First-principles data

Task: estimate the HISS+SOC result for orthorhombic TaW₃ (#71).
Answer: calculated electronic band gap 0.00 eV